Simulation summary

Task: estimate the r²SCAN, quasi-harmonic to first order result for MnFeSi2 (space group #4).
Answer: r2SCAN-calculated average linear thermal expansivity at T = 300 K 10.8 10⁻⁶/K, mean α_L (r²SCAN, 300–1000 K) 12.13 10⁻⁶/K, r2SCAN-calculated mean Grüneisen constant at 300 K 1.83 and r2SCAN thermal pressure coefficient at 300 K 5.83 MPa/K

Q: What does r²SCAN0 give for Ba2O(SO4) (space group C2/m)?
A: The calculated E_g (direct) is 6.08 eV, the calculated density is 4.58 g/cc and the energy relative to competing phases is 31 meV atom⁻¹.